First-principles data

When Sc2RuCo (Fm-3m, no. 225) is calculated with hybrid DFT (HSE06), the electronic density of states near the Fermi level (within about 0.2 eV) is 0.447 states/eV per atom and the average Fermi velocity is 7.139 10⁵ m/s. We ran SOGGA on TaNbW2C3 (R3m, no. 160) and found that its electronic density of states near the Fermi level (within about 0.2 eV) is 0.424 states/eV per atom. When Nb2Ga (I4/mmm, no. 139) is calculated with MS2, the electronic density of states near the Fermi level (within about 0.2 eV) is 0.966 states/eV per atom and the average Fermi velocity is 2.813 10⁵ m/s. When SrAuSb (P-6m2, no. 187) is calculated with r2SCAN+SOC, the electronic density of states near the Fermi level (within about 0.2 eV) is 0.121 states/eV per atom. When CoAg7 (I4/mmm, no. 139) is calculated with DFT-PBEsol (remark: not the ground state), the electronic density of states near the Fermi level (within about 0.2 eV) is 0.561 states/eV per atom, the spin polarisation in the vicinity of the Fermi level is -49.58 %, the G_VRH is 39.65 GPa, the E_VRH is 107.5 GPa, the c11 is 155.7 GPa and the c12 is 103.2 GPa. We ran LDA (VWN) on HfZrTiSe6 (P312, no. 149) (at 2 gigapascals) and found that its electronic density of states near the Fermi level (within about 0.2 eV) is 0.206 states/eV per atom. When CaIn2GaAl (I-4m2) is calculated with DFT-PBEsol, the electronic density of states near the Fermi level (within about 0.2 eV) is 0.266 states/eV per atom, the Drude plasma energy ħω_p averaged over directions is 4.515 eV, the in-plane Drude plasma frequency is 5.213 eV, the c-axis unscreened plasma energy is 2.607 eV, the direction-averaged ρλ is 21.79 10⁻¹⁶ Ω m² and the in-plane ρλ product is 16.73 10⁻¹⁶ Ω m². When YbHgSn (P63mc, no. 186) ((0001) plane strained biaxially by +1%) is calculated with optB86b-vdW (remark: doubtful), the electronic density of states near the Fermi level (within about 0.2 eV) is 0.190 states/eV per atom. We ran hybrid DFT (HSE06) on ZrPdSn (P63mc, no. 186) and found that its electronic density of states near the Fermi level (within about 0.2 eV) is 0.211 states/eV per atom. When MnGaGe (P4/nmm, no. 129) ((100) plane strained biaxially by -1.2%) is calculated with MS-PBEl, the electronic density of states near the Fermi level (within about 0.2 eV) is 0.410 states/eV per atom, the spin polarisation in the vicinity of the Fermi level is 43.45 % and the largest local magnetic moment (spin contribution) is 2.448 Bohr magnetons. Measurements on unstrained MnGaGe (Cu2Sb type, P4/nmm) find an ordered moment of 1.66 μB (for Mn, M(I) site). We ran DFT-PBEsol on PbCu2O3 (Cmmm, no. 65) (fixed BaCu2O3 cell) and found that its electronic density of states near the Fermi level (within about 0.2 eV) is 0.328 states/eV per atom. When In3BAsSb3 (R3m) is calculated with r2SCAN+SOC, the electronic density of states near the Fermi level (within about 0.2 eV) is 0.067 states/eV per atom. When ordered Sn0.5Ge0.5 (P-6m2, no. 187) is calculated with hybrid DFT (HSE06), the electronic density of states near the Fermi level (within about 0.2 eV) is 0.014 states/eV per atom. When ZrTa3Al2 (Fmm2) (on the lattice of ZrTa3Ga2) is calculated with DFT (r2SCAN), the electronic density of states near the Fermi level (within about 0.2 eV) is 0.444 states/eV per atom, the Drude plasma energy ħω_p averaged over directions is 3.064 eV and the direction-averaged ρλ is 20.40 10⁻¹⁶ Ω m². When ordered W0.75Mo0.25 (P4/nmm, no. 129) is calculated with SCAN+rVV10 (remark: doubtful), the electronic density of states near the Fermi level (within about 0.2 eV) is 0.429 states/eV per atom. When MgCu2Sn2 (C2/m, no. 12) is calculated with DFT (r2SCAN), the electronic density of states near the Fermi level (within about 0.2 eV) is 0.282 states/eV per atom.